Calculated properties

According to r²SCAN+rVV10, a single Ar atom interacting with a perfect free-standing monolayer of 1H-WSe₂ (remark: r2SCAN+rVV10 missed its lab check on the few such cases measured; bonds of the sheet break open; new bonds form within the sheet) has an energy relative to the free gas (at the transition state for passing through) of 10.09 eV and an energy relative to the free gas (in its well within the opening) of 10.05 eV.

According to RPBE-D3(0) on r²SCAN+rVV10 geometries, one N₂ molecule on unsupported graphene with a divacancy whose 4 dangling-bond sites are occupied by N in place of C (remark: r2SCAN+rVV10 missed its lab check on the few such cases measured; the gas bonds to the opening on its way, and may stay there; the molecule splits and forms again on the way; partly strain, at r2SCAN+rVV10's lattice constant) has an energy relative to the free gas (at the transition state for passing through) of 5.40 eV and a barrier to pass through the sheet from its physisorption well of 5.54 eV.